Al6IrMoTi (P2, monoclinic), at 7.5 GPa by DFT-PBE => N(E) within ~0.2 eV of E_F 0.554 states/eV per atom